First-principles data

* SrMgPdZn [R3m, no. 160]: HSE06 lowest zone-centre optic mode frequency (negative when imaginary) 72.69 cm^-1
* Zn3MoO6 [R3, no. 146], (0001) biaxial strain, ε_∥ = +2%, ε_⊥ = 0: r²SCAN lowest zone-centre optic mode frequency (negative when imaginary) 60.46 cm^-1, mean clamped-ion dielectric constant 5.084, directionally averaged long-wavelength refractive index 2.255, linear birefringence (e-ray index minus o-ray index) -0.176
* FrCsAgGaCl6 [F-43m, no. 216]: r²SCAN lowest zone-centre optic mode frequency (negative when imaginary) 48.98 cm^-1, mean clamped-ion dielectric constant 3.549, directionally averaged long-wavelength refractive index 1.884, linear birefringence (e-ray index minus o-ray index) 0.000
* NbIrSi [F-43m, no. 216]: PBE0+SOC lowest zone-centre optic mode frequency (negative when imaginary) 239.0 cm^-1
* ordered Ge0.3Si0.7 [R3m, no. 160], ε_biax = +0.75% in the (0001) plane: PBEsol lowest zone-centre optic mode frequency (negative when imaginary) 60.64 cm^-1
* Ge3SeTe2 [P3m1], -1.2% biaxial strain in the (0001) plane: PET-OMat-S (machine-learned potential) lowest zone-centre optic mode frequency (negative when imaginary) 51.30 cm^-1
* Mg3Cu2Tl [P4/mmm, no. 123]: PBEsol lowest zone-centre optic mode frequency (negative when imaginary) 43.13 cm^-1
* CoZn3 [I4/mmm, no. 139], same cell size and shape as CoPt3: HSE06 lowest zone-centre optic mode frequency (negative when imaginary) 118.1 cm^-1
* beta-TaNO [P21/c], +0.8% biaxial strain in the (010) plane: PBEsol lowest zone-centre optic mode frequency (negative when imaginary) 128.8 cm^-1, mean clamped-ion dielectric constant 8.852, directionally averaged long-wavelength refractive index 2.975
* Ca2NiAuN [P4/mmm]: PBEsol lowest zone-centre optic mode frequency (negative when imaginary) 47.04 cm^-1, phonon contribution to the basal-plane electrical resistivity at 300 K 30.62 micro-ohm cm, phonon-limited electrical resistivity ρ_c at 300 K 8.080 micro-ohm cm, electron-phonon coupling strength λ 0.177, 300 K electron mean free path 14.18 nm
* KNaPb2Br6 [R3, no. 146]: PBEsol lowest zone-centre optic mode frequency (negative when imaginary) 36.70 cm^-1, mean clamped-ion dielectric constant 4.253, directionally averaged long-wavelength refractive index 2.062, linear birefringence (e-ray index minus o-ray index) 0.016
* diiron silicide [P-3m1, no. 164], (0001) biaxial strain, ε_∥ = +1%, ε_⊥ = 0: SevenNet-l3i5 (machine-learned potential) lowest zone-centre optic mode frequency (negative when imaginary) 143.4 cm^-1